DFT results

Task: estimate the r²SCAN+U, quasi-harmonic to first order result for the aluminum vanadium oxide Al3VO6 (R-3).
Answer: average linear thermal expansion coefficient at 300 K (r2SCAN+U) 5.7 10⁻⁶/K, r²SCAN+U average coefficient of linear thermal expansion between 300 and 1000 K 7.6 10⁻⁶/K, mean Grüneisen coefficient at 300 K using Hubbard-corrected r2SCAN 1.34 and thermal pressure coefficient (∂P/∂T)_V at 300 K (r2SCAN+U) 4.14 MPa/K

Task: estimate the r²SCAN+U, quasi-harmonic to first order result for Fe2GeO4 (Fd-3m).
Answer: average linear thermal expansion coefficient at 300 K (r2SCAN+U) 6.6 10⁻⁶/K, r²SCAN+U average coefficient of linear thermal expansion between 300 and 1000 K 7.9 10⁻⁶/K, mean Grüneisen coefficient at 300 K using Hubbard-corrected r2SCAN 1.21 and thermal pressure coefficient (∂P/∂T)_V at 300 K (r2SCAN+U) 3.59 MPa/K